DFT results

Within r²SCAN+rVV10, BeZn15 (No. 187) is found to have a calculated VBM–CBM gap of 0.0 eV.
Within r²SCAN, Ti3Tc23Si3 (R3m) is found to have a modulus of rigidity of 84 GPa and a Young's modulus of elasticity of 228 GPa.
Mg4TeSe3 (P-43m) was studied in DD-r²SCANH with spin-orbit coupling, where its difference between the lowest direct and fundamental band gaps (E_dir − Eg) in DD-r2SCANH equals 0.00 eV.
Mg5In4Ga2O8(PO4)4 (No. 12) was studied in r²SCAN+rVV10, where its cell volume per atom equals 11 A^3/atom.
Within r²SCAN+U, AuVO3 (No. 52) is found to have a calculated Eg (direct) of 0.46 eV.
Within r²SCAN, Mn2Fe3(311) surface (No. 15) is found to have a surface energy σ of 1.8 J m-2.
Within r²SCAN, ThMg27B56 (No. 175) is found to have a calculated VBM–CBM gap of 0.0 eV.
RbLiSi10O21 (P2/c) was studied in r²SCAN+rVV10, where its density ρ equals 2.71 g/cm3 and its cohesive energy Ec equals 6.30 eV/atom.
SnSiO3 (No. 148) was studied in evGW0, where its calculated VBM–CBM gap equals 4.3 eV.
Within r²SCAN+U, Ca2MnSnO6(012) surface (No. 14) is found to have a surface energy σ of 1.6 J m-2.
(NH4)4Rb4NaCd6InF24 (No. 2) was studied in r²SCAN+rVV10, where its magnetic moment equals 0.0 μB/atom.
Within r²SCAN, Sc2RuGa (No. 225) is found to have a modulus of rigidity of 48 GPa and a Young's modulus of elasticity of 126 GPa.
Ca3Si2B15 (Cmmm) was studied in r²SCAN, where its density ρ equals 2.47 g/cm3, its decomposition energy ΔEd (compound minus competing phases) equals 26 meV/atom, its cohesive energy Ec equals 5.85 eV/atom and its Fermi-level density of states equals 0.07 per eV per atom.
Ag2BiF5(100) surface (No. 62) was studied in r²SCAN, where its surface energy σ equals 0.3 J m-2.
TlSr2MoReTcO12 (No. 15) was studied in r²SCAN, where its bulk modulus B0 equals 50 GPa.
Within r²SCAN, RbPtCu5AlAs2 (No. 156) is found to have a density ρ of 7.33 g/cm3, a decomposition energy ΔEd (compound minus competing phases) of 61 meV/atom, a cohesive energy Ec of 3.84 eV/atom and a Fermi-level density of states of 0.19 per eV per atom.
AgHfTe (P4/nmm) was studied in r²SCAN, where its ΔHf equals -0.3 eV/atom.
rhodonite (MnSiO3) (P-1) was studied in r²SCAN+U, where its ΔHf equals -2.7 eV/atom. Experiment gives MnSiO3 (P-1) a formation enthalpy of -1320.9 kJ/mol (298 K).
Within r²SCAN, NaSc6SiBr12 (No. 148) is found to have a maximum on-site magnetic moment of 0.26 μB, a saturation magnetisation μ_0M_s of 0.00 T and an energy of the lowest non-ferromagnetic order relative to the ferromagnetic state of -10 meV per magnetic atom.
The (01-13) surface of BaLa2GeS2 (P-3m1) was studied in r²SCAN, where its surface energy σ equals 0.7 J m-2.
CdAl2SiP4 (Pc) was studied in r²SCAN, where its magnetic moment equals 0.0 μB/atom.
Within r²SCAN, NaTi4S8 (No. 216) is found to have a cell volume per atom of 21 A^3/atom.
Within r²SCAN, CsTi9B12Sb6 (P-31m) is found to have a ΔHf of -0.8 eV/atom.
Within r²SCAN, RbScCr2O8 (No. 62) is found to have a density ρ of 3.25 g/cm3, a decomposition energy ΔEd (compound minus competing phases) of 6 meV/atom and a cohesive energy Ec of 5.24 eV/atom.
CsTa7Te4 (Cmmm) was studied in r²SCAN+rVV10, where its magnetic moment equals 0.0 μB/atom.
Within optB86b-vdW, CuIrTe2 (No. 160) is found to have a magnetic moment of 0.0 μB/atom.
Within r²SCAN, ScTaO4 (No. 109) (remark: without LO-TO splitting) is found to have a highest-frequency Γ mode without LO–TO splitting of 846 cm^-1.
TiBe2C2 (No. 164) was studied in r²SCAN, where its density ρ equals 3.67 g/cm3, its decomposition energy ΔEd (compound minus competing phases) equals 16 meV/atom, its cohesive energy Ec equals 6.05 eV/atom and its Fermi-level density of states equals 0.08 per eV per atom.
TlAuS2 (No. 100) was studied in r²SCAN, where its ΔHf equals -0.3 eV/atom.
Within r²SCAN+rVV10, Zr3Pb2C2 (R-3m) is found to have a bulk modulus B0 of 116 GPa.
Within r²SCAN, a neutral Mg vacancy in MgPtTe (F-43m) (Mg-rich) is found to have a defect formation energy of 1.0 eV.
Ca3WO6 (No. 146) was studied in r²SCAN+U, where its electronic contribution to the dielectric constant equals 3.84, its wavenumber of the lowest optical phonon at the Γ point equals 157 cm^-1 and its maximum phonon frequency ω_max at Γ (with NAC) equals 808 cm^-1.